First-principles data

Q: What does HSE06 ΔSCF on r2SCAN+rVV10 geometries give for a surface Hf atom (bonded to 7 O; 2.2 Å below the surface's top heavy atom; one of 2 alike) of bare amorphous HfO2 (remark: its lab check passed, but had no case like this; one small patch, and a learned potential made the glass; its calibration, in a metal, may not carry over; less sure for a transition metal in a compound)?
A: The Hf 4f7/2 CEBE (vs. vacuum, calibrated to one measured line) is 22.03 eV.